{"compound": "HgZn5S6", "space_group": "P3m1, #156", "method": "MACE-MPA-0+D3(BJ) (machine-learned potential)", "cell volume per atom [Å^3/atom]": 20.4}